DFT results

crystal	symmetry	system	functional	result
TaMn4Ru	F-43m	-2% biaxial strain in the (111) plane	rVV10	density of states within about 0.2 eV of the Fermi level 1.030 states/eV per atom; energy relative to the unstrained cell 15.88 meV/atom; mean in-plane stress, positive in tension -10.17 GPa
SrAu₅Zn	No. 119	-	PET-OMat-S (machine-learned potential)	elastic constant C44 17.63 GPa; Poisson's ratio (Hill average) 0.406